Calculated properties

Cu$_{8}$Ge(1 1 0) surface in I4/mmm, no. 139, slab thickness = 10.7 Å
functional: HSE06 hybrid DFT
calculated bandgap: 0.00 eV

Zn$_{5}$MgSe$_{4}$Te$_{2}$(10-10) surface in P31m, no. 157, slab thickness = 6.2 Å
functional: HISS
VBM depth below vacuum: 6.79 eV